Computed values

r²SCAN+rVV10 gives C2H4 adsorbed on amorphous HfO2 with 6.7 OH per nm² (coverage 0.84 per nm², intact) (remark: one small patch, and a learned potential made the glass) a deformation energy of the surface of 0.06 eV, a deformation energy of the adsorbate of 0.00 eV, an interaction energy of the deformed adsorbate and surface of -0.56 eV, a nonlocal dispersion term of the adsorption energy of -0.25 eV, a zero-point energy change on adsorption of 0.04 eV and a highest harmonic wavenumber of the adsorbate of 3225 cm-1.
r²SCAN-D4//ωB97X-D3(BJ) predicts that the gas-phase dissociation GaCl(NH3) → GaCl + NH3 (remark: not checked against measurements) has a bond dissociation energy at 0 K of 0.43 eV.
scalar-relativistic MP2 predicts that a neutral C atom interacting with a neutral Sr atom in vacuum (lowest-energy state found, with respect to the isolated atoms) (remark: not checked against measurements) has an interaction energy (0.125 Å apart) of 10663.3 eV, an interaction energy (0.15 Å apart) of 7688.6 eV, an interaction energy (0.2 Å apart) of 4458.3 eV, an interaction energy (0.25 Å apart) of 2888.7 eV, an interaction energy (0.3 Å apart) of 1962.4 eV and an interaction energy (0.35 Å apart) of 1351.5 eV.
LDA predicts that strontium-doped tetragonal Hf0.5Zr0.5O2 (space group P42/nmc) with Sr on 3.12% of its cation sites and compensating vacancies on 1.56% of its O sites (εxx = εyy = -2% referred to the polar phase's (111) plane, this phase's own lowest-energy orientation, one SQS realization, Zr16Hf15SrO63) (remark: not checked against measurements; the tetragonal cell is distorted, and is tetragonal only on average) has a shortest edge of the pseudocubic cell of 5.048 Å, a middle edge of the pseudocubic cell of 5.061 Å and a longest edge of the pseudocubic cell of 5.071 Å.
r²SCAN gives an O atom (bonded to 3 Ga; 3.27 Å from the defect) at interstitial H (charge +1; as a hydroxyl; nearest metals Ga at 2.4 Å, Ga at 2.6 Å, In at 2.7 Å, Ga at 2.9 Å and Ga at 3.6 Å) in amorphous ternary oxide containing indium and gallium in a mole ratio of 1 to 5 (remark: such values missed their lab check; a learned potential made the glass) a quadrupole coupling C_Q of ¹⁷O of 4.70 MHz and a field-gradient asymmetry η of 0.72.
LC-ωPBE-D3(BJ)/SMD//B3LYP-D4 gives the aqueous-phase reaction of OH⁻/N(CH3)4⁺ with the low-k OSG model cluster Si(CH3)3–OSiH3 that breaks the Si–O bond (reactants plus 3 explicit H2O, preformed etchant complex conc. 1 M, associative mechanism) (remark: this method missed its lab check) a Gibbs energy barrier at 25 °C (largest rise from the reactants or any minimum reached first) of 75.2 kJ/mol and a log10 of the Eyring rate per bond in s⁻¹ (25 °C, 1 mol/L of preassociated etchant) of -0.4.
rev-vdW-DF2 gives atomic Si adsorbed on Ru/Si-terminated CsCl-type RuSi(110) a net Bader charge on the adsorbate of 0.52 e, a work function change on adsorption (one adsorbate per 0.97 nm²) of -0.13 eV and a highest harmonic wavenumber of the adsorbate of 311 cm-1.
HSE06 on r²SCAN geometries predicts that cubic indium phosphide [F-43m] (relaxed (111)[11-2] shear, constant hydrostatic P = 4 GPa, stress and strain measured from the pressurized state) (remark: not checked against measurements) has an ideal shear strength (estimated at r2SCAN's peak strain) of 4.47 GPa.
optB88-vdW//rev-vdW-DF2 predicts that the reaction PhEt* + O* → cyclo[C(CH2CH2)CHCHCHCHCH]* + OH* on Ru(10-15) (PhEt: ethylbenzene) (remark: the same calculation in rev-vdW-DF2 missed its lab check) has an activation barrier from the separately adsorbed reactants of 1.58 eV.
PBEsol (partly with r²SCAN force constants) + T-matrix and Boltzmann transport predicts that Li on In's site in bixbyite In2O3 [Ia-3] (C2-symmetric In site, charge -2, no free-carrier scattering, 1e20 defects/cm³, 300 K, relaxation-time approximation) (remark: the same calculation in r2SCAN missed its lab check on dopants that give free carriers; the defect's scattering is probably a little low; the change in the bonds probably reaches beyond the atoms calculated; rough, as an atom is too loosely held to be harmonic) has a phonon frequency (below which 50% of the heat is carried) of 1.3 THz and a phonon mean free path (below which 50% of the heat is carried) of 120 nm.
optB88-vdW//rev-vdW-DF2 gives BHI2 on Mo(110) (remark: the same calculation in rev-vdW-DF2 missed its lab check; some starts fell apart, so it may be short-lived) an adsorption energy (negative if bound) of -1.37 eV and a formation energy (against HI(g), BH3(g) and H2(g)) of -2.63 eV.
HSE06 (relaxed in HSE06) predicts that interstitial oxygen in amorphous indium gallium zinc oxide (In:Ga:Zn = 3:1:2) (averaged across sites) (remark: a learned potential made the glass; not checked against measurements, and a related check on crystals missed; the RPA puts such levels lower in energy) has a transition level below conduction band (0/-2) of 0.75 eV.
PBEsol (partly with r²SCAN force constants) + T-matrix and Boltzmann transport predicts that V on Si's site in zinc-blende GeSi [F-43m] (ordered model, charge -1, 2 unpaired electrons, no free-carrier scattering) (remark: the same calculation in r2SCAN missed its lab check on dopants that give free carriers; leaves out scattering by the defect's spin or reorientation; from a small supercell, whose images affect the defect strongly; the real, disordered material conducts heat much less well) has a threshold defect concentration (lowering the lattice thermal conductivity at 300 K by 10%) of 2.6e+18 cm⁻³ and a threshold defect concentration (lowering the lattice thermal conductivity at 300 K by 50%) of 5.2e+19 cm⁻³.
LAK on r²SCAN geometries gives an In atom (bonded to 5 O; 3.43 Å from the defect) at interstitial H (charge -1; as a hydroxyl; nearest metals Zn at 2.5 Å, Zn at 2.6 Å, Ga at 2.9 Å, In at 3.4 Å and Ga at 3.5 Å) in amorphous InGaZnO_x (In/Ga/Zn molar ratio 1/1/2) (remark: such values missed their lab check, which had only other elements; a learned potential made the glass; metals trap two of the electrons, and in HSE06 such forms are almost never as stable as charge +1) a quadrupole coupling C_Q of ¹¹⁵In of -149 MHz.
PBEsol on r²SCAN geometries gives one impact of a neutral 15 eV He atom on clean W(100) surface (incident along the normal, on a line that passes 1.18 Å from W at the top and 1.79 Å from W at the top, slab at 0 K, at the moment of the greatest force on the projectile) (remark: not checked against measurements; one trajectory, not a mean) a potential energy (relative to the slab at rest and the projectile far away) of 5.97 eV.
PBEsol on r²SCAN geometries predicts that slip by 1/3[-12-10] on (10-10) in Os [P63/mmc] (under 3% tensile strain along the plane's normal, counting the work against that constant stress) (remark: not checked against measurements) has a unstable stacking fault energy (relaxed only along the normal) of 1149 mJ/m².